Calculated properties

## InF3(01-12), reaction In* + 3 F* + 2 SiCl4(g) → In vacancy + InFCl2(g) + 2 SiFCl3(g) at a top In atom (originally bonded to 6 F), 1.17 nm² cell
rev-vdW-DF2//r2SCAN+rVV10 results
remark: r2SCAN+rVV10 missed its lab check on which materials etch
overall reaction energy per removed atom: 2.13 eV

## bimolecular surface reaction of N(CH3)2 and NH3 adsorbates to HN(CH3)2 and NH2 adsorbates on the (111) face of molybdenum
RPBE//rev-vdW-DF2 results
ΔE‡ from the separately adsorbed reactants: 0.51 eV

## Ir(111)-(2×2) with 0.25 ML of O in fcc sites, surface Ir atom (bonded to 9 Ir, and to Co of the adsorbate; 1.2 Å below the adsorbate-free surface's top heavy atom; one of 2 alike) beside reacted dicobalt hexacarbonyl tert-butylacetylene (split into C10H10Co2O4 (on Ir), CO (on Ir and O) and CO2 (with O from the slab, with no bond to the surface)), coverage 0.98 × 10¹⁴ cm⁻²
r2SCAN on r2SCAN+rVV10 geometries results
remark: other products may be lower
initial-state Bader charge of Ir (no core hole): -0.04 e
q_Bader(Ir) with the core hole (hole charge included): -0.20 e
spread of the Ir 4f7/2 initial-state shifts across like atoms (highest minus lowest): 0.29 eV

## bare ruthenium(0001), reaction Ru(tmm)(CO)3 → C7H5O3Ru* + H* (by C-H scission; Ru(tmm)(CO)3 = tricarbonyl(trimethylenemethane)ruthenium) at a full inhibitor layer of 2,2,6,6-tetramethyl-3,5-heptanedione (enol) (bound by Hthd → C11H19O2* + ½ H2; 1.9 per nm²), lateral cell area 1.57 nm², under 10 Pa of gas
transition-state theory on r2SCAN+rVV10 results
remark: not checked against measurements; an unconfirmed saddle; the inhibitors move aside, over an unknown barrier; the top may be a constrained point on the way into the layer; with estimated vibrations
Arrhenius activation energy for reaction from the adsorbed state (250 °C): 2.11 eV
log10 A (s⁻¹), reaction from the adsorbed state, 250 °C: 12.5
log10 k_fwd (k_fwd in s⁻¹, adsorbed reactant) at 250 °C: -7.8
lg(k_rev/s⁻¹), T = 250 °C: 6.7
log10 of the reactive sticking probability at 250 °C: -20.7

## polar orthorhombic Hf0.5Zr0.5O2 (space group 29) with cation-site Lu at 6.25% and compensating O vacancies on 1.56% of the O sublattice, unstressed, one Hf15Zr15Lu2O63 special quasi-random structure, single-domain, long axis labelled 1, positive 3 along the polarization relative to the fluorite parent phase
r2SCAN+rVV10 results
piezoelectric tensor component e33 at fixed internal coordinates: 0.60 C/m²
internal-strain contribution to the piezoelectric constant e33: -1.95 C/m²
unrelaxed-ion elastic constant C33: 432 GPa

## F⁻-induced scission of the Ge-H bond of GeH(GeH3)(OH)-H (a Ge model cluster) in water, associative attack at 1 molar etchant, with 3 more water molecules included explicitly
PBE0-D3(BJ)/SMD//B3LYP-D4 results
remark: this method missed its lab check; no saddle was found, so a constrained structure stands in for it
G(TS2) − G(separated reactants) for the Ge–H bond-breaking step at 25 °C: 144.0 kJ mol⁻¹

## the aqueous conversion of [Mn(NO3)(OH)(H2O)4] (octahedral, sextet, ligand bound by 1 O) to [Mn(NO3)(OH)(H2O)2] (trigonal bipyramidal, sextet, ligand bound by 2 O), balanced by liquid water; ligand, in any protonation state: nitrate
PBE0-D3(BJ)/SMD//B3LYP-D4 with no outer waters results
remark: not checked against measurements
standard free energy change ΔG° at 25 °C: -3.8 kJ mol⁻¹

## Si40O40N18C10H14 model of amorphous SiOCN with 11 at.% hydrogen, over 5 realizations of a 122-atom cell
rev-vdW-DF2 on r2SCAN+rVV10 geometries results
remark: the glass is a bond-switching model
theoretical median Γ-point band gap including tail states: 4.05 eV

## amorphous InGaZnO4 (cooled at 270 K/ps), O atom (bonded to 1 Ga and 2 Zn; 3.48 Å from the defect) at interstitial H (charge -1; as a hydroxyl; nearest metals Zn at 2.4 Å, Zn at 2.5 Å, In at 2.7 Å, In at 2.8 Å and Ga at 3.2 Å)
LAK on r2SCAN geometries results
remark: such values missed their lab check; a learned potential made the glass; metals trap two of the electrons, and in HSE06 such forms are almost never as stable as charge +1
nuclear quadrupole coupling constant C_Q of ¹⁷O: 4.55 MHz

## an O vacancy near the interface of SiO2 on Si(001), 5.9 Å into the amorphous SiO2 from interface 1, total charge 0, reaction: Si-Si + HF → Si-F + H-Si
r²SCAN results
remark: one path at one site in one model; not checked against measurements
energy of the initial state with respect to the neutral site plus free HF: 0.66 eV
transition-state energy relative to the isolated neutral site and gas-phase HF: 1.31 eV
EFS − E(site⁰) − E(HF, gas): -1.30 eV

## gaseous CH3C(CH)(CH3)2
ωB97M-V//ωB97X-D3(BJ) results
remark: not checked against measurements; a ground state's spin is unsure
AEA: 0.69 eV

## F-covered Si(100)-p(2×1) with all dimers doubly occupied (one F per dimer Si), O atom (bonded to Mo) of intact adsorbed MoO2Cl2, coverage 0.85 × 10¹⁴ cm⁻²
r2SCAN ΔSCF on r2SCAN+rVV10 geometries results
remark: not checked against measurements; a bond of the surface opens
initial-state contribution to the oxygen 1s chemical shift from oxygen bonded to molybdenum in MoO2Cl2 vapour: 0.80 eV

## Ga/F co-substituted polar orthorhombic ZrO2, Ga at 6.25% of the cation sublattice and F at 3.12% of the anion sublattice, zero pressure, one Zr30Ga2O62F2 SQS
LDA results
remark: not checked against measurements
K_VRH: 212 GPa
modulus of rigidity (Hill average): 99 GPa

## 4H-CSi, iron interstitial, μ_tot(q = +1) = 3 μB, μ_tot(q = 0) = 2 μB, q = 0 in a metastable atomic configuration
r²SCAN results
remark: this method missed its lab check
(+/0) CTL above the VBM: 1.47 eV
(+/0) CTL below the CBM: 1.14 eV

## hexagonal AlN [P63mc], N monovacancy at a mixed-type threading dislocation (b = a + c), slip vector 1/3⟨11-23⟩, slip plane (1-100), line sense [0001], minimum-energy core found, single defect in a cell 10.0 Å long along the line
r²SCAN results
distance from the dislocation core center to the most stable site, q = +1: 4.1 Å
excess Voronoi volume of its most stable site in the clean dislocation core, for charge state +1: 3.4 %

## non-crystalline In–Ga–Zn oxide with [In]:[Ga]:[Zn] = 4:1:1, In atom (with a share of the trapped electrons; neighbours O at 2.07, 2.10 and 2.19 Å; nearest metal In at 2.98 Å; 1.69 Å from the defect) at an O vacancy (charge 0; the missing O was bonded to 4 In; nearest metals In at 1.7 Å, In at 1.9 Å, In at 2.4 Å, In at 2.7 Å and In at 3.5 Å)
r²SCAN results
remark: not checked against measurements; a learned potential made the glass; with the core hole its sign may differ
initial-state In 1s core-level binding energy shift relative to the In average in the defect-free film: 0.67 eV
initial-state indium 1s core-electron binding energy minus that of the same atom without the defect: 0.71 eV

## gaseous FeCl2(CO)2⁻, quartet, anion of: dicarbonyldichloroiron
ωB97M-V//ωB97X-D3(BJ) results
electronic energy of the S = 1/2 state relative to the S = 3/2 state: 0.47 eV

## reaction [GeF(OH)4]⁻ + HF ⇌ [GeF2(OH)3]⁻ + H2O in aqueous solution
LC-ωPBE-D3(BJ)/SMD//B3LYP-D4 with no outer waters results
remark: not checked against measurements, and ωB97M-V/SMD's mean absolute error on binding constants is 8.1 log units
decimal logarithm of the equilibrium constant K at 25 °C: 10.0

## formation of OH* and H* from H2O* on the Al/Ni-terminated NiAl(110) slab with O preadsorbed at an areal density of 10.7 nm⁻², A = 0.94 nm²
harmonic transition-state theory on optB88-vdW//rev-vdW-DF2 results
remark: the same calculation in rev-vdW-DF2 missed its lab check on clean surfaces' barriers; the surface itself rearranges; an adsorbed state may be short-lived; the barrier may be too high, as the path starts above the reactants' lowest state
log₁₀(k_−1/s⁻¹), reverse step, per site with θ = 1 for each reacting adsorbate, T = 300 °C: 0.2

## amorphous SiO2 film surface with an areal OH density of 4.1/nm², PCl3 adsorbed, supercell area of 1.45 nm²
transition-state theory on ωB97M-V//r2SCAN+rVV10 results
remark: not checked against measurements; one patch of a glass that a learned potential made; the slab has a lower form
Arrhenius desorption activation energy of the intact molecule at 250 °C: 0.56 eV
base-10 logarithm of the rate constant for desorption of the intact molecule in s⁻¹ at 150 °C: 9.2
base-10 logarithm of the rate constant for desorption of the intact molecule in s⁻¹ at 250 °C: 10.5
base-10 logarithm of the rate constant for desorption of the intact molecule in s⁻¹ at 350 °C: 11.4
base-10 logarithm of the rate constant for desorption of the intact molecule in s⁻¹ at 450 °C: 12.0

## amorphous Ga-Zn oxide (Ga:Zn = 1:1), O atom (bonded to 3 Ga; 2.82 Å from the defect) at interstitial H (charge -1; as H on metal; nearest metals Zn at 1.6 Å, Ga at 2.2 Å, Ga at 2.4 Å, Ga at 2.9 Å and Ga at 3.0 Å)
HSE06 on r2SCAN geometries results
remark: such values missed their lab check; a learned potential made the glass; usually not the lowest form at this charge
nuclear quadrupole coupling constant C_Q of ¹⁷O: 6.49 MHz

## amorphous Ga2O3, O atom (bonded to 3 Ga; 3.64 Å from the defect) at interstitial H (charge +1; as a hydroxyl; nearest metals Ga at 2.2 Å, Ga at 2.3 Å, Ga at 2.6 Å, Ga at 2.9 Å and Ga at 2.9 Å)
LAK on r2SCAN geometries results
remark: such values missed their lab check; a learned potential made the glass; includes a lasting rearrangement of the glass
nuclear quadrupole coupling constant C_Q of ¹⁷O: 4.89 MHz

## intact Al–O bond near the amorphous Al2O3/amorphous SiO2 interface, 0.6 Å into the amorphous Al2O3 from interface 1, total charge 0, reaction: Al-O + H2O → Al-OH + H-O
r²SCAN results
remark: one path at one site in one model; the bonds that change differ from those named; an end point may not be fully relaxed; more than one step, with one saddle converged; the path dips below its end; only H's modes are counted, with one too many at the saddle; not checked against measurements
change in forward barrier height due to zero-point energy, for hydrogen: -0.061 eV
zero-point energy contribution to the forward reaction barrier for deuterium: -0.043 eV
zero-point vibrational energy correction to the reverse activation barrier, ordinary hydrogen (¹H): -0.101 eV
zero-point contribution to the barrier of the back reaction with deuterium: -0.071 eV
zero-point energy correction to the reaction energy, with hydrogen: 0.040 eV
ZPE correction to ΔE_rxn with D in place of H: 0.028 eV

## TiN(111) with a mixed O/OH termination (O:OH = 2:1) filling all sites of the next N layer, N atom (in C7H18NSi, which has no bond to the surface; bonded to H, 2 C and Si; donating an H bond to O) of reacted trimethyl(pyrrolidino)silane (turned into C7H18NSi (with H from the slab, with no bond to the surface)), coverage 1.08 × 10¹⁴ cm⁻²
PBEsol ΔSCF on r2SCAN+rVV10 geometries results
remark: not checked against measurements; an idealized termination; other products may be lower; the hole is probably overscreened in this small cell; a charge-transfer final state, so the main line may lie higher
core-level N 1s binding-energy shift (relative to N bonded to 2 C and Si in gaseous SiMe3(NC4H8), after adding the adsorbate-free surface's work function): 1.88 eV

## ZrO2 in the tetragonal P42/nmc structure with Sc replacing 6.25% of the cations, charge-balanced by vacancies on 1.56% of the O sites, Zr30Sc2O63 SQS supercell, one configuration, matched to the polar phase's (001) plane at +1% biaxial strain, own lowest-energy orientation
r2SCAN+rVV10 results
effective number of nearest neighbors of Sc: 5.6
average bond length lav of Sc: 2.128 Å
effective number of nearest neighbors of Zr: 6.2
average bond length lav of Zr: 2.147 Å
effective number of nearest neighbors of O: 3.1
average bond length lav of O: 2.146 Å

## gaseous CrOF4, name: tetrafluorooxochromium
B2GP-PLYP-D3(BJ)//ωB97X-D3(BJ) results
remark: not checked against measurements; the double hybrid and the other functionals disagree
adiabatic ionization energy (rearranged cation): 14.81 eV

## elementary step CH3CH2C* → CH3CHC* + H* at the Co/Si-terminated (100) surface of CoSi
r2SCAN+rVV10//rev-vdW-DF2 results
remark: not checked against measurements; the slab's lower magnetic state isn't used
reaction energy at infinite separation of the adsorbed species: 0.46 eV

## [Hf(OH)4(H2O)2](aq) + C10H16N2O8 ⇌ [Hf(C10H12N2O8)(H2O)2](aq) + 4 H2O, ligand, in any protonation state: ethylenediaminetetraacetate
PBE0-D3(BJ)/SMD//B3LYP-D4 with 12 explicit outer waters results
remark: not checked against measurements, and ωB97M-V/SMD's mean absolute error on binding constants is 1.8 log units
decimal logarithm of the equilibrium constant K at 25 °C: 30.7

## non-crystalline In–Ga–Zn oxide with [In]:[Ga]:[Zn] = 1:2:1, In atom (with a share of the trapped electrons; neighbours O at 2.16, 2.16 and 2.17 Å; nearest metal Ga at 2.75 Å; 1.55 Å from the defect) at an O vacancy (charge 0; the missing O was bonded to 1 In and 2 Ga; nearest metals In at 1.6 Å, Ga at 1.7 Å, Ga at 2.1 Å, Ga at 3.5 Å and Ga at 3.7 Å)
r2SCAN ΔSCF results
remark: not checked against measurements; a learned potential made the glass
XPS chemical shift ΔEb of the In 3d level relative to its mean in the defect-free film: -0.75 eV

## third transition state in the aqueous cleavage of the Ge-Ge bond of Ge(OGeH3)3-GeH3 (a cluster model of germanium under its native oxide) by water, 3 further explicit waters, in pure water, associative path; at this point: 2 H transfers
ωB97M-V/SMD//B3LYP-D4 results
q_IAO(central Ge): 1.71 e
net atomic charge of the leaving Ge from IAO population analysis: -0.12 e

## hydrolytic Si–O cleavage facilitated by aqueous H2PO4⁻ in a Si(OH)2F-OSiH3 cluster representing SiO2, associative attack at 1 molar etchant, with 3 more water molecules included explicitly
ωB97M-V/SMD//B3LYP-D4 results
remark: this method missed its lab check
gas-phase electronic energy term in the Gibbs free energy barrier ΔG‡ at 25 °C: 101.6 kJ mol⁻¹
continuum solvation contribution to ΔG‡ at 25 °C: -59.6 kJ mol⁻¹
ZPE contribution to ΔG‡ at 25 °C: 0.6 kJ mol⁻¹
ΔH‡_thermal (25 °C, excl. ZPE): -3.6 kJ mol⁻¹
entropy correction (-TΔS) to the Gibbs activation energy at 25 °C: 10.1 kJ mol⁻¹

## monoclinic HfO2 [P21/c], tungsten interstitial, spin-1/2 center with charge -3 and roughly C1 symmetry
PBEsol on HSE06 geometries results
remark: this charge is never the stable one
N↑ − N↓ summed over all Hf atoms: 0.24 electrons
N↑ − N↓ summed over all O atoms: 0.34 electrons
N↑ − N↓ summed over all W atoms: 0.42 electrons